First-principles data

formula  symmetry  functional  remark  energy relative to the composition-weighted average of LiF and LiH in their Fm-3m forms [meV atom⁻¹]
Li6H5F  C2/m  optB88-vdW  doubtful: it includes the strain energy of another functional's geometry  10.95
Li2HF  C2/m  HSEsol  doubtful: it includes the strain energy of another functional's geometry  22.95